Calculated properties

rev-vdW-DF2 predicts that the Pb_Al defect in Nb3Mo3PtAl (space group R3, rhombohedral) (sublattice concentration 1/4) has a DOS within ~0.4 eV of EF of 1.024 states/eV per atom.
DFT (PBEsol) predicts that TiNbCo5Al (space group Pmm2, orthorhombic) has a DOS within ~0.4 eV of EF of 0.879 states/eV per atom.
optB88-vdW gives the neutral V_Hf defect in HfZr3Sb2P2 (space group P3m1, trigonal) (32-site supercell) a DOS within ~0.4 eV of EF of 0.475 states/eV per atom.
mBEEF predicts that the neutral V_Al defect (site 3 of 4) in BaCa3Al8 (space group R3m, rhombohedral) (48-site supercell) has a DOS within ~0.4 eV of EF of 0.473 states/eV per atom.
HSE06 hybrid DFT predicts that Y2Pt3PdGe4 (space group P-4m2, tetragonal) has a DOS within ~0.4 eV of EF of 0.391 states/eV per atom.
r2SCAN+D3(BJ)-ATM gives the neutral V_Nb defect (site 5 of 5) in Nb14ZnSn (space group P4/mmm, tetragonal) (32-site supercell) a DOS within ~0.4 eV of EF of 0.988 states/eV per atom.
DFT-LDA predicts that La2Ni3MnSi4 (space group P-4m2, tetragonal) has a DOS within ~0.4 eV of EF of 0.631 states/eV per atom, a spin polarization ratio near the Fermi energy of -0.63 % and a maximum local spin moment of 2.290 μ_B.
r2SCAN meta-GGA gives the Ru_Fe defect in Mo2FeB2 (space group P4/mbm, tetragonal) (sublattice concentration 1/6) a DOS within ~0.4 eV of EF of 0.457 states/eV per atom, a spin polarization ratio near the Fermi energy of 6.89 %, a net magnetic moment of the simulation cell (spin only) of 13.56 μ_B and a maximum local spin moment of 2.519 μ_B.